DFT-PBE run on HfWO4 (Pmn21) finished: mean atomic volume = 12.2 A^3/atom
DFT-r2SCAN run on trigonal PbGa₂H₂ (No. 164) finished: density ρ = 7.353 g/cc, lattice constant a = 4.382 Å, Pb-site bond length averaged over the 6 nearest neighbours = 2.574 Å
DFT-PBEsol run on monoclinic Hf₂ZrTiO₈ (No. 6), (001) plane strained biaxially by +3%, remaining dimensions unchanged finished: mean nearest-neighbour (NN) spacing = 2.022 Å, shortest Hf–X distance (X in the first shell) = 2.044 Å, maximum distance from Hf to its first-shell neighbors = 2.392 Å
DFT-HSE06 run on AlSb, +0.5% [111] uniaxial strain (remark: doubtful: the k-points may have missed a band edge, or a crossing of bands) finished: calculated energy band gap = 1.74 eV; vs observed: unstrained AlSb (zincblende, F-43m): band gap = 1.65 eV